First-principles data

Q: What does r2SCAN+D3(BJ) give for RbAcSeTe (R3m)?
A: The mean high-frequency relative permittivity is 4.776, the zero-frequency electronic refractive index (directional average) is 2.185 and the signed birefringence (n$_{ε}$ − n$_{ω}$) is -0.254.

Task: estimate the PET-OMAD-S (machine-learned potential) result for Zr2S (P63/mmc) (-0.75% uniaxial strain along [0001]).
Answer: lowest Γ-point phonon frequency excluding acoustic modes (imaginary reported as negative) 67.23 cm⁻¹

Q: What does DFT-HSE06 give for In$_{4}$GeS$_{3}$ (I4/mmm) (+2% [100] uniaxial strain)?
A: The calculated VBM–CBM gap is 0.00 eV.

Q: What does DFT-HSE06 give for FeB-type titanium monosilicide (Pnma) (biaxial ε$_{∥}$ = -0.5%, (001) plane)?
A: The average DOS within approximately ±0.2 eV of the Fermi level is 0.178 states/eV per atom, the elastic strain energy is 0.762 meV atom⁻¹ and the avg. in-plane stress (+ = tension) is -1.789 GPa.